Task: estimate the mBJ result for trigonal LuO₃Y in P-3m1 (2 + 2 superlattice).
Answer: hole effective mass (harmonic mean over directions) 1.138 m₀

Q: What does r²SCAN give for orthorhombic Na₂NbO₆Ta in Pmm2 (1 + 1 superlattice) (remark: doubtful)?
A: The hole effective mass (harmonic mean over directions) is 1.589 m₀.

Q: What does GLLB-SC give for SiO2 in Fd-3m (remark: doubtful)?
A: The hole effective mass (harmonic mean over directions) is 1.407 m₀.

Task: estimate the GLLB-SC result for LiNbO3-type LiO₃Ta (remark: doubtful).
Answer: hole effective mass (harmonic mean over directions) 2.232 m₀

Task: estimate the PBEsol result for ZnCdSeTe in Pmm2 (3 + 3 superlattice).
Answer: hole effective mass (harmonic mean over directions) 0.153 m₀

Task: estimate the PBEsol result for GaAlAsP in Pc (2 + 2 superlattice).
Answer: hole effective mass (harmonic mean over directions) 0.247 m₀

Q: What does PBE give for trigonal BaBi₄Mg₄Sr in P-3m1 (1 + 1 superlattice)?
A: The hole effective mass (harmonic mean over directions) is 0.086 m₀.

Q: What does PBE give for monoclinic NbO₄Y in P2/c?
A: The hole effective mass (harmonic mean over directions) is 1.760 m₀.

Task: estimate the LDA result for tetragonal BaO₆SrTi₂ in P4/mmm (1 + 1 superlattice) (remark: doubtful).
Answer: hole effective mass (harmonic mean over directions) 1.149 m₀

Q: What does LDA give for hexagonal MoS₂Se₂W in P-6m2 (2 + 2 superlattice)?
A: The hole effective mass (harmonic mean over directions) is 0.777 m₀.

Q: What does r²SCAN give for hexagonal MgPbSe₂ in P6₃mc?
A: The hole effective mass (harmonic mean over directions) is 0.561 m₀.

Q: What does PBEsol give for monoclinic Ba₂BrF₂I in P2₁/m (2 + 2 superlattice) (remark: doubtful)?
A: The hole effective mass (harmonic mean over directions) is 1.258 m₀.

Task: estimate the PBE result for CdZnS2 in P3m1.
Answer: hole effective mass (harmonic mean over directions) 0.412 m₀

Q: What does PBE give for monoclinic Mo₂SeTe₇W₂ in Pm (1 + 1 superlattice) (remark: doubtful)?
A: The hole effective mass (harmonic mean over directions) is 0.557 m₀.

Q: What does PBE give for Mg3Zn3SSe5 in Cm (1 + 1 superlattice)?
A: The hole effective mass (harmonic mean over directions) is 0.363 m₀.

Task: estimate the PBE+D3 result for monoclinic GaLiSSe in P2/m (1 + 1 superlattice).
Answer: hole effective mass (harmonic mean over directions) 0.438 m₀

Task: estimate the PBE+U result for tetragonal Ba₂O₆TiZr in P4/mmm (1 + 1 superlattice) (remark: doubtful).
Answer: hole effective mass (harmonic mean over directions) 1.191 m₀

Task: estimate the rSCAN result for Mo2W2S4Se3Te in Pm (2 + 2 superlattice).
Answer: hole effective mass (harmonic mean over directions) 0.907 m₀

Q: What does GLLB-SC give for chalcopyrite As₂GeMg?
A: The hole effective mass (harmonic mean over directions) is 0.204 m₀.

Task: estimate the PBE result for Ba2TeSe in P4/mmm (3 + 3 superlattice).
Answer: hole effective mass (harmonic mean over directions) 0.401 m₀

Task: estimate the LDA result for monoclinic SSe₂Sn₄Te in Pm.
Answer: hole effective mass (harmonic mean over directions) 0.377 m₀

Task: estimate the PBE+D3(BJ) result for trigonal CdMgSe₄Zn₂ in P3m1.
Answer: hole effective mass (harmonic mean over directions) 0.335 m₀

Task: estimate the r²SCAN result for Sn4TeSeS6 in C2 (1 + 1 superlattice) (remark: doubtful).
Answer: hole effective mass (harmonic mean over directions) 2.139 m₀

Task: estimate the PBEsol result for rhombohedral AlInP₂S₂Zn₂ in R3m (2 + 2 superlattice).
Answer: hole effective mass (harmonic mean over directions) 0.308 m₀